First-principles data

Task: estimate the rVV10 result for vanadium at the Ta position (site 2 of 2) in 4Hb-tantalum(IV) selenide (space group P6_3/mmc, hexagonal) (x_V = 6.25%).
Answer: DOS within ~0.4 eV of E_F 0.544 states/eV per atom, electron spin polarization in an energy window around E_F -0.83 % and maximum local spin moment 1.422 μB

Q: What does r²SCAN give for Y3Sc4N7 (space group Immm)?
A: The unit cell dimension a is 3.307 Å, the b lattice parameter is 4.693 Å and the c lattice constant is 23.19 Å.